DFT results

With r²SCAN, we obtain for Li2Ca in Fd-3m a states at the Fermi level per eV per atom of its element (Ca 3d) of 0.80.
Calculations on the 119Sn Mössbauer effect in TmMgSn in #139 with r²SCAN yield an isomer shift against CaSnO3 or SnO2 (Sn) of 1.81 mm/s, a quadrupole splitting (Sn) of -0.54 mm/s, a field gradient Vzz (Sn) of 6.48 ×10²¹ V/m² and a field gradient's asymmetry (Sn) of 0.00.
With r²SCAN, we obtain for Y3RhC4 in #71 an elastic constant (C44) of 89.2 GPa, an elastic constant (C55) of 96.1 GPa and an elastic constant (C66) of 109 GPa.
Calculations on Zr2FeRh in Fm-3m with r²SCAN yield a nearest neighbours (Zr–Fe) of 2.81 Å and a nearest neighbours (Zr–Rh) of 2.81 Å.
Calculations on ScAgGa2 in #63 with r²SCAN yield a states at the Fermi level per eV per atom of its element (Sc 3d) of 0.80, a states at the Fermi level per eV per atom of its element (Ag 4d) of 0.085, a states at the Fermi level per eV per atom of its element (Ga 4s) of 0.053 and a states at the Fermi level per eV per atom of its element (Ga 4p) of 0.24.
Calculations on Ti5NbO12 in #12 with HSE06 yield a sizes of the largest moments within atomic spheres (Ti) of 0.20 μB and a sizes of the largest moments within atomic spheres (Nb) of 0.10 μB.
Calculations on Ba3Au3Sn8 in #12 with r²SCAN yield a states at the Fermi level of 0.30 per eV per atom.
With r²SCAN, we obtain for Y4MgPd5 in #123 a states at the Fermi level per eV per atom of its element (Y 4d) of 0.59 and a states at the Fermi level per eV per atom of its element (Pd 4d) of 0.14.